Calculated properties

Formula & Case & Functional & Result \\
\hline
second transition state for Si–Sn bond breaking in SiGeSn etching by liquid water (cluster model SiH$_3$-SnH$_3$) & 3 further explicit waters, in pure water, direct path with no adduct; at this point: 2 H transfers & B3LYP-D4/C-PCM & Si-Sn distance (bond to the leaving group) 4.344 Å; magnitude of the imaginary frequency 1304 cm-1 \\
the fourth intermediate in the aqueous cleavage of the Si-Sn bond of SiF3-SnH3 (a cluster model of SiGeSn) by OH⁻ & 3 further explicit waters, etchant at 1 mol/L, associative path; at this point: with the bond broken and a new group on the center & B3LYP-D4/C-PCM & Si-Sn distance (bond to the leaving group) 4.928 Å \\